Computed values

Formula	Symmetry	Theory	Remark	Result
tetragonal MoPd12Au3	#123	r2SCAN	-	density of states at the Fermi energy including spin-orbit interaction 0.92 per eV per atom
trigonal LaCuSe2	#156	r2SCAN+rVV10	-	electron band mass 1.10 m_e
FeCoB	Fmmm	r2SCAN	metallic, and in good metals electrons carry most of the heat	PBEsol Wiedemann-Franz electronic thermal conductivity κel at room temperature 46 W/m-K; B/G 1.78; longitudinal wave velocity 7.65 km s⁻¹; S-wave velocity VS 4.34 km s⁻¹; Debye velocity 4.82 km s⁻¹; Debye temp. 694 K; κph,min 2.1 W/m-K
monoclinic Tl2Cu3CrF12	#12	r2SCAN+U	-	E above hull 47 meV/atom; density 5.35 g/cm^3; energy of formation including the spin-orbit interaction -2.121 eV per atom
monoclinic Cs2BaCu2Cl6	#12	HSE06	-	theoretical electronic band gap 4.18 eV
triclinic C18H22CuN4O8S2	#2	r2SCAN+rVV10	-	C 2p electron count per atom (filled states) 2.7; carbon 2p band centre (filled states only, valence band top at zero) -5.78 eV; O 2p electron count per atom (filled states) 4.8; oxygen 2p band centre (filled states only, valence band top at zero) -4.03 eV; S 3p electron count per atom (filled states) 1.4; sulfur 3p band centre (filled states only, valence band top at zero) -7.31 eV
monoclinic Pd3Pt2In	#11	r2SCAN	-	E_f -0.32 eV per atom
cubic TiCo4Rh	#216	r2SCAN	-	ε′(633 nm) -6.0; imaginary part of the relative permittivity at 633 nm 27